DFT results

clean W(110), HfCl4 adsorbed on a full inhibitor layer of aniline (bound by aniline → C6H6N* + ½ H2; 2.7 per nm²), less one molecule per cell,, 10 Pa gas pressure, 1.48 nm² cell; transition-state theory on optB88-vdW//r2SCAN+rVV10 (remark: not checked against measurements; with estimated vibrations); common logarithm of the fraction of sites occupied by the intact molecule at equilibrium at 250 °C, disregarding reactions 0.0
a-HfO2 with an OH site density of 6.7 sites/nm², trimethylindium adsorbed on a full inhibitor layer of aniline (bound by aniline + OH* → C6H6N* + H2O; 4.2 per nm²), less one molecule per cell,, 10 Pa gas pressure, 1.19 nm² cell; transition-state theory on optB88-vdW//r2SCAN+rVV10 (remark: not checked against measurements; one patch of a glass that a learned potential made; with estimated vibrations); common logarithm of the fraction of sites occupied by the intact molecule at equilibrium at 250 °C, disregarding reactions -4.7
clean Ru(0001), bis(cyclopentadienyl)dimethylhafnium adsorbed on a full inhibitor layer of butanal (bound by butanal → C4H7O* + ½ H2; 3.8 per nm²), 10 Pa gas pressure, 1.57 nm² cell; transition-state theory on r2SCAN+rVV10 (remark: not checked against measurements; with estimated vibrations); common logarithm of the fraction of sites occupied by the intact molecule at equilibrium at 250 °C, disregarding reactions -7.8
Si(110) surface with each topmost Si atom capped by one hydrogen atom, Mo(CO)6 adsorbed, 10 Pa gas pressure, 1.25 nm² cell; transition-state theory on optB88-vdW//r2SCAN+rVV10 (remark: not checked against measurements); common logarithm of the fraction of sites occupied by the intact molecule at equilibrium at 250 °C, disregarding reactions -9.0
clean Mo(110), (tert-butylimido)tris(dimethylamido)tantalum adsorbed on a full inhibitor layer of (dimethylamino)trimethylsilane (bound by SiMe3(NMe2) → SiC5H14N* + ½ H2; 2.0 per nm²), less one molecule per cell,, 10 Pa gas pressure, 1.54 nm² cell; transition-state theory on rev-vdW-DF2//r2SCAN+rVV10 (remark: not checked against measurements; with estimated vibrations); common logarithm of the fraction of sites occupied by the intact molecule at equilibrium at 250 °C, disregarding reactions 0.0
amorphous Ta2O5 with 4.7 OH per nm², tricarbonyl(trimethylenemethane)ruthenium adsorbed on a full inhibitor layer of butylphosphonic acid (bound by BuPO3H2 + OH* → PC4H10O3* + H2O; 4.7 per nm²), less one molecule per cell,, 1.27 nm² cell, gas at 10 Pa; transition-state theory on HSE06-D3(BJ)//r2SCAN+rVV10 (remark: not checked against measurements; one patch of a glass that a learned potential made; the reference layer relaxed to a lower form; the slab has a lower form; with estimated vibrations); common logarithm of the fraction of sites occupied by the intact molecule at equilibrium at 250 °C, disregarding reactions -8.2
β-Si3N4(0001) with 6.0 OH and 6.0 NH per nm², carrying the product of O-H* + Ru(PhEt)(Et-chd) → O-Ru(PhEt)(Et-chd·H)*, H2 adsorbed, 1.50 nm² cell, gas at 10 Pa; transition-state theory on rev-vdW-DF2//r2SCAN+rVV10 (remark: not checked against measurements; the slab has a lower form); common logarithm of the fraction of sites occupied by the intact molecule at equilibrium at 250 °C, disregarding reactions -7.6
amorphous Al2O3 with 7.2 OH per nm², carrying the product of O-H* + Ru(C6H6)(chd) → O-Ru(C6H6)(chd·H)*, H2 adsorbed, 1.11 nm² cell, gas at 10 Pa; transition-state theory on HSE06-D3(BJ)//r2SCAN+rVV10 (remark: not checked against measurements; one patch of a glass that a learned potential made; the slab has a lower form); common logarithm of the fraction of sites occupied by the intact molecule at equilibrium at 250 °C, disregarding reactions -7.4
bare C54-TiSi2(001), H2 adsorbed on a full inhibitor layer of aniline (bound by aniline → C6H6N* + H*; 4.5 per nm²), 1.57 nm² cell, gas at 10 Pa; transition-state theory on rev-vdW-DF2//r2SCAN+rVV10 (remark: r2SCAN+rVV10 missed its lab check on layers' densities and losses; the slab has a lower form); common logarithm of the fraction of sites occupied by the intact molecule at equilibrium at 250 °C, disregarding reactions -9.5
amorphous SiO2 with 4.1 OH per nm², dicarbonyl(cyclopentadienyl)cobalt adsorbed on a full inhibitor layer of (dimethylamino)trimethylsilane (bound by SiMe3(NMe2) + H* → SiC3H9* + C2H7N; 2.8 per nm²), less one molecule per cell,, 1.45 nm² cell, gas at 10 Pa; transition-state theory on HSE06-D3(BJ)//r2SCAN+rVV10 (remark: not checked against measurements; one patch of a glass that a learned potential made; the slab has a lower form; with estimated vibrations); common logarithm of the fraction of sites occupied by the intact molecule at equilibrium at 250 °C, disregarding reactions -7.5
pristine TiN(100), tris(methylcyclopentadienyl)yttrium adsorbed on a full inhibitor layer of butanethiol (bound by BuSH → C4H9S* + ½ H2; 5.6 per nm²), 10 Pa gas pressure, 1.78 nm² cell; transition-state theory on rev-vdW-DF2//r2SCAN+rVV10 (remark: not checked against measurements; its electronic state is in doubt; the reference layer relaxed to a lower form; with estimated vibrations); common logarithm of the fraction of sites occupied by the intact molecule at equilibrium at 250 °C, disregarding reactions -10.6
clean Cu(111), tricarbonyl(trimethylenemethane)ruthenium adsorbed on a full inhibitor layer of butanoic acid (bound by nPrCOOH → C4H7O2* + ½ H2; 6.1 per nm²), 10 Pa gas pressure, 1.48 nm² cell; transition-state theory on optB88-vdW//r2SCAN+rVV10 (remark: not checked against measurements; with estimated vibrations); common logarithm of the fraction of sites occupied by the intact molecule at equilibrium at 250 °C, disregarding reactions -9.3
clean distorted cubic-phase TaN(100), (ethylcyclopentadienyl)(pyrrolyl)ruthenium adsorbed, 10 Pa gas pressure, 1.54 nm² cell; transition-state theory on r2SCAN+rVV10 (remark: not checked against measurements; a structure isn't fully relaxed; the adsorbed molecule has a nearly broken bond; the ideal slab's distortion is peculiar to this cell); common logarithm of the fraction of sites occupied by the intact molecule at equilibrium at 250 °C, disregarding reactions 0.0
4H-SiC(0001):H (one Si–H bond per topmost Si), (cyclopentadienyl)tris(dimethylamido)hafnium adsorbed, 10 Pa gas pressure, 0.98 nm² cell; transition-state theory on ωB97M-V//r2SCAN+rVV10 (remark: not checked against measurements; on the hexagonally stacked one of this polytype's two terraces); common logarithm of the fraction of sites occupied by the intact molecule at equilibrium at 250 °C, disregarding reactions -8.1
clean Rh(111), MoCl5 adsorbed on a full inhibitor layer of aniline (bound by aniline → C6H6N* + ½ H2; 3.0 per nm²), 10 Pa gas pressure, 0.99 nm² cell; transition-state theory on r2SCAN+rVV10 (remark: not checked against measurements; each molecule is taken to wait as the bound ion; r2SCAN+rVV10's magnetism here may be an artefact; the adsorbed precursor has a lower state, perhaps behind a barrier; the adsorbed precursor is ionized, so this holds only at about one per cell; the inhibitors move aside, over an unknown barrier; with estimated vibrations); common logarithm of the fraction of sites occupied by the intact molecule at equilibrium at 400 °C, disregarding reactions 0.0
a-TiO2 (4.1 OH/nm²) after the reaction O-H* + Mo(NtBu)2(NMe2)2 → O-Mo(NtBu)2(NMe2)* + HNMe2, H2 adsorbed, 10 Pa gas pressure, 1.46 nm² cell; transition-state theory on HSE06-D3(BJ)//r2SCAN+rVV10 (remark: not checked against measurements; one patch of a glass that a learned potential made; the precursor's own reaction is doubtful); common logarithm of the fraction of sites occupied by the intact molecule at equilibrium at 250 °C, disregarding reactions -8.4